DFT results

Calculations on the silver titanium oxide Ag2TiO3 in Cmc21, orthorhombic with DD-r2SCANH with spin-orbit coupling yield a calculated band gap Eg of 2.4 eV.
Calculations on Ag2SiO3 in Cmc21, orthorhombic with r2SCAN+rVV10 yield a G-modulus of 22 GPa and a Young's modulus of 61 GPa.
Calculations on CrNi2Ga2 intermetallic in Pm, monoclinic with DFT-r2SCAN yield a total magnetic moment per atom of 0.0 μ_B/atom.
Calculations on AuCr2SbO4 in P3 with r2SCAN+U+rVV10 yield a volumetric mass density of 7.47 g/cm^3, a ΔE vs. competing phases of 34 meV atom⁻¹ and a density of states at the Fermi energy of 0.04 per eV per atom.